First-principles data

PBEsol run on NiSi in Pnma, randomly placed Mg atoms on Si sites, 12.0 per 100 lattice sites, or 24% of the Si sites (remark: a cell changed shape, which a film might not allow) finished: minimum interatomic distance r_min for Mg-Mg pairs = 2.75 angstrom, d_min(Mg–Si) = 2.56 angstrom, d_min(Mg–Ni) = 2.33 angstrom, minimum interatomic distance r_min for Si-Si pairs = 2.47 angstrom, d_min(Si–Ni) = 2.15 angstrom, minimum interatomic distance r_min for Ni-Ni pairs = 2.37 angstrom
PBEsol run on orthorhombic titanium silicide (TiSi2) in Fddd, No. 70, randomly distributed substitutional Mg on Ti sites, 9% of Ti sites, equivalent to 2.9 per 100 total lattice sites finished: minimum interatomic distance r_min for Mg-Mg pairs = 3.18 angstrom, d_min(Mg–Ti) = 3.13 angstrom, d_min(Mg–Si) = 2.59 angstrom, minimum interatomic distance r_min for Ti-Ti pairs = 3.13 angstrom, d_min(Ti–Si) = 2.47 angstrom, minimum interatomic distance r_min for Si-Si pairs = 2.44 angstrom